According to r2SCAN, a disordered solid solution of In₆W₀.₅Te₀.₅O₁₂ (R-3, No. 148) has an E_f of -1.83 eV atom⁻¹.
According to r2SCAN, C_Al–V_O in alpha-alumina (R-3c, No. 167) (remark: C_Al–v_O(-2) can rearrange into a lower defect; C_Al–v_O can rearrange into a lower defect; the host may rearrange around C_Al(-2)) has an E_bind (C_Al²⁻ + V_O⁰ → (C_Al-V_O)²⁻, isolated defects minus complex) of 2.30 eV.
According to r2SCAN+rVV10, IrWTe4 (Cm) has a theoretical band gap E_g of 0.34 eV.
At the HSE06 level, Mn_Be in wurtzite beryllium selenide (P6₃mc, No. 186) shows a (1-/0) CTL above the VBM of 3.93 eV and a (1-/0) CTL below the CBM of 0.19 eV.